NbO (space group Pm-3m) was studied in DFT-PBE (remark: without LO-TO splitting), where its top optical phonon equals 482 cm⁻¹.
monoclinic CdZnNb2S7 (space group C2, #5) (+1.5% biaxial strain in the (001) plane, other dimensions held) was studied in DFT-PBEsol, where its hole mass (harmonic mean over directions) equals 0.548 m_e, its energy relative to the unstrained cell equals 1.983 meV/atom and its mean in-plane stress, positive in tension equals 1.177 GPa.
CeFeSi (space group P4/nmm) was studied in r2SCAN+rVV10 (remark: doubtful), where its density of states within about 0.2 eV of the Fermi level equals 0.982 states/eV per atom and its spin polarisation near the Fermi level equals 48.12 %.
Within DFT-PBEsol, orthorhombic KFeZr2O6 (space group Amm2, #38) (remark: not the ground state) is found to have a largest spin moment on one atom of 3.503 μB.
rhombohedral CuZn (space group R-3m, #166) was studied in SCAN (remark: doubtful: it includes the strain energy of another functional's geometry), where its energy of formation equals -0.06 eV per atom. Experimentally, CuZn (Pm-3m) has a formation enthalpy of -23 kJ/mol.
trigonal InGa2Al3N6 (space group P3m1, #156) (-0.8% biaxial strain in the (10-10) plane) was studied in PET-OMat-S+D3(BJ) (machine-learned potential), where its volume equals 11.5 Å³ per atom.
monoclinic FeNiP (space group Pm, #6) (+2% biaxial strain in the (010) plane) was studied in DFT-PBE, where its net moment equals 0.38 μB per atom.
Within HSE03, monoclinic Ga10P8SbAs (space group Pm, #6) is found to have a calculated band gap of 0.96 eV.
Within TPSS, tetragonal ordered Sn0.1Si0.4Ge0.5 (space group I-4m2, #119) (remark: doubtful: it includes the strain energy of another functional's geometry) is found to have an energy of formation of 0.07 eV per atom.
Within DFT-PBEsol, spinel cadmium aluminum oxide (-1.6% uniaxial strain along [001]) is found to have a volume of 10.5 Å³ per atom.
Within SevenNet-0 (machine-learned potential), rhombohedral Nb2CN (space group R-3m, #166) (+1% biaxial strain in the (10-10) plane, other dimensions held) is found to have an energy relative to the unstrained cell of 4.239 meV/atom and a mean in-plane stress, positive in tension of 5.875 GPa.
tetragonal HfSi5N8 (space group I-4, #82) (-0.8% uniaxial strain along [001]) was studied in DFT-PBEsol, where its lattice constant a equals 6.691 Å, its lattice constant c equals 6.532 Å, its density equals 4.894 g/cm³, its mean distance to the nearest neighbour equals 1.757 Å, its shortest distance from N to its first shell of neighbours equals 1.709 Å and its longest distance from N to its first shell of neighbours equals 1.810 Å.